{"formula": "Si(100)-(2×1) with two F atoms per dimer, one at each end", "case": "C atom (in C2H5; bonded to 2 H and C, and to Si of the surface) of reacted GaEt3 (split into C4H10FGa (with F from the slab, with no bond to the surface) and C2H5 (on Si)), adsorbate coverage of 0.85 per nm²", "xc": "PBEsol ΔSCF on r2SCAN+rVV10 geometries", "remark": "not checked against measurements; other products may be lower", "core-level C 1s binding-energy shift (relative to C bonded to 2 H, C and Ga in gaseous GaEt3) [eV]": 0.47}
{"formula": "an isolated pair of neutral Rb and Hg atoms", "case": "lowest electronic state found, relative to the separate atoms", "xc": "scalar-relativistic CCSD(T)", "remark": "not checked against measurements", "interaction energy (1.8 Å apart) [eV]": 13.36, "interaction energy (2 Å apart) [eV]": 7.426, "interaction energy (2.2 Å apart) [eV]": 4.232, "interaction energy (2.4 Å apart) [eV]": 2.396, "interaction energy (2.6 Å apart) [eV]": 1.336, "interaction energy (2.8 Å apart) [eV]": 0.721}
{"formula": "ordered Hf₀.₅Zr₀.₅O₂", "sg": "P2₁", "case": "boron interstitial defect, atomically ordered alloy", "xc": "DD-RSH-CAM", "distance from the B atom to its nearest neighbour, O (charge +3) [Å]": 1.44, "distance from the B atom to its nearest neighbour, O (charge -1) [Å]": 1.48}
{"formula": "clean TiN(100) surface", "case": "F atom (bonded to Ti of the surface) of reacted hexafluorobutadiene (split into C4F5 (on Ti) and F (on Ti)), adsorbate coverage of 0.86 per nm²", "xc": "r2SCAN+rVV10", "remark": "other products may be lower", "bond length F-Ti (to the surface) [Å]": 1.81, "height above the adsorbate-free surface's top heavy atom [Å]": 1.9}